r2SCAN+rVV10 gives SrScInBr₆ (space group P3̄1c) an average Bader volume of Sr of 19.7 Å³, an average Bader volume of Sc of 10.4 Å³, an average Bader volume of In of 31.4 Å³ and an average Bader volume of Br of 41.2 Å³.

r²SCAN predicts that Y₂InAlC (space group P4/mmm) has an average Bader volume of Y of 16.2 Å³, an average Bader volume of In of 35.9 Å³, an average Bader volume of Al of 12.4 Å³ and an average Bader volume of C of 20.8 Å³.

r²SCAN gives Mn₅B₆ (space group Cmmm) an average Bader volume of Mn of 8.8 Å³ and an average Bader volume of B of 7.7 Å³.

r²SCAN gives Ca2ZnF8 (space group P-1) an average Bader volume of Ca of 11.5 Å³, an average Bader volume of Zn of 8.2 Å³ and an average Bader volume of F of 14.4 Å³.

r²SCAN gives Ta₃CoAl₂N (space group Fd3̄m) an average Bader volume of Ta of 15.4 Å³, an average Bader volume of Co of 20.9 Å³, an average Bader volume of Al of 8.8 Å³ and an average Bader volume of N of 9.7 Å³.

r²SCAN gives Zr₅Ru₄Ag (space group P4/mmm) an average Bader volume of Zr of 13.7 Å³, an average Bader volume of Ru of 21.9 Å³ and an average Bader volume of Ag of 23.1 Å³.

r²SCAN predicts that La₂Sc₃Si₄ (space group Pnma) has an average Bader volume of La of 23.2 Å³, an average Bader volume of Sc of 12.4 Å³ and an average Bader volume of Si of 29.0 Å³.

r²SCAN gives Ca₂LaSbO₆ (space group P2₁/c) an average Bader volume of Ca of 12.2 Å³, an average Bader volume of La of 18.4 Å³, an average Bader volume of Sb of 9.0 Å³ and an average Bader volume of O of 14.7 Å³.

r²SCAN predicts that Ca₃Pt₂Ga₉ (space group Immm) has an average Bader volume of Ca of 13.6 Å³, an average Bader volume of Pt of 24.9 Å³ and an average Bader volume of Ga of 19.1 Å³.

r2SCAN+U predicts that Ba₃ScTi₂O₈ (space group P3̄m1) has an average Bader volume of Ba of 23.8 Å³, an average Bader volume of Sc of 8.7 Å³, an average Bader volume of Ti of 8.5 Å³ and an average Bader volume of O of 15.7 Å³.

r²SCAN predicts that Ba3Sr4In (space group P4/mmm) has an average Bader volume of Ba of 55.7 Å³, an average Bader volume of Sr of 51.3 Å³ and an average Bader volume of In of 60.1 Å³.

r²SCAN predicts that SrLaPt₂Ga₂ (space group P3̄m1) has an average Bader volume of Sr of 19.4 Å³, an average Bader volume of La of 21.2 Å³, an average Bader volume of Pt of 30.6 Å³ and an average Bader volume of Ga of 19.6 Å³.

r2SCAN+rVV10 gives RbTlZrBr₆ (space group P3̄1c) an average Bader volume of Rb of 29.2 Å³, an average Bader volume of Tl of 33.9 Å³, an average Bader volume of Zr of 12.7 Å³ and an average Bader volume of Br of 41.3 Å³.

r2SCAN+rVV10 gives Cd₃Te₂S (space group P3m1) an average Bader volume of Cd of 23.2 Å³, an average Bader volume of Te of 42.5 Å³ and an average Bader volume of S of 32.5 Å³.

r²SCAN gives čejkaite (Na₄UO₂(CO₃)₃) (space group Cc) an average Bader volume of Na of 8.8 Å³, an average Bader volume of U of 14.1 Å³, an average Bader volume of C of 3.2 Å³ and an average Bader volume of O of 16.1 Å³.

r2SCAN+U+rVV10 predicts that Cu₃(TeO₃)₂Cl₂ (space group C2/m) has an average Bader volume of Cu of 10.8 Å³, an average Bader volume of Te of 20.6 Å³, an average Bader volume of Cl of 30.7 Å³ and an average Bader volume of O of 13.4 Å³.